Calculations on Sr2BeSi2O7 (P-421m) with r²SCAN yield a direction-averaged CLTE at 300 K (full QHA with r2SCAN) of 7.5 ppm/°C and a proportion of the positive part of the thermal expansion coefficient α at 300 K cancelled by phonons with Grüneisen parameter γ < 0, from the r2SCAN functional of 0.0 %. Calculations on hexagonal MoCoB4 (No. 187) with r²SCAN yield a direction-averaged CLTE at 300 K (full QHA with r2SCAN) of 5.2 ppm/°C and a proportion of the positive part of the thermal expansion coefficient α at 300 K cancelled by phonons with Grüneisen parameter γ < 0, from the r2SCAN functional of 0.0 %. Calculations on tetragonal Na2Pd4TlIn (No. 123) with r²SCAN yield a direction-averaged CLTE at 300 K (full QHA with r2SCAN) of 24.4 ppm/°C, a proportion of the positive part of the thermal expansion coefficient α at 300 K cancelled by phonons with Grüneisen parameter γ < 0, from the r2SCAN functional of 0.0 % and a Young's modulus × (r2SCAN average linear CTE at 300 K)² of 39.7 J/(m³ K²). Calculations on ScCoC2 (Amm2) with r²SCAN yield a direction-averaged CLTE at 300 K (full QHA with r2SCAN) of 8.1 ppm/°C and a proportion of the positive part of the thermal expansion coefficient α at 300 K cancelled by phonons with Grüneisen parameter γ < 0, from the r2SCAN functional of 4 %. As measured, SrO (Fm-3m) has a linear thermal expansion coefficient of 13.53 10⁻⁶/K (cubic, 298 to 1273 K). Calculations on rock-salt SrO (No. 225) with r²SCAN yield a direction-averaged CLTE at 300 K (full QHA with r2SCAN) of 13.2 ppm/°C, a r²SCAN percentage of the remaining modes' thermal expansion offset at 300 K by modes that stiffen with increasing volume of 0.0 % and a mean linear CTE mismatch vs 17 × 10⁻⁶/K at 300 K (r2SCAN) of 4.6 ppm/°C. When ZrB2 (P6/mmm) is measured, the linear thermal expansion coefficient is 5.69 10⁻⁶/K (298 to 773 K). With r2SCAN, fully quasi-harmonic, we obtain for AlB2-type ZrB2 a direction-averaged CLTE at 300 K (full QHA with r2SCAN) of 5.1 ppm/°C. With r2SCAN, fully quasi-harmonic, we obtain for cubic ThS2 (No. 225) a direction-averaged CLTE at 300 K (full QHA with r2SCAN) of 10.0 ppm/°C. As measured, NbC (Fm-3m) has a linear thermal expansion coefficient of 6.5 10⁻⁶/K (298 K). With r2SCAN+rVV10, we obtain for rock-salt NbC (No. 225) a direction-averaged CLTE at 300 K (full QHA with r2SCAN) of 6.4 ppm/°C and a r²SCAN percentage of the remaining modes' thermal expansion offset at 300 K by modes that stiffen with increasing volume of 0.0 %. With r²SCAN, we obtain for ThOsBN (P4/nmm) a direction-averaged CLTE at 300 K (full QHA with r2SCAN) of 6.4 ppm/°C and a r²SCAN percentage of the remaining modes' thermal expansion offset at 300 K by modes that stiffen with increasing volume of 0.0 %.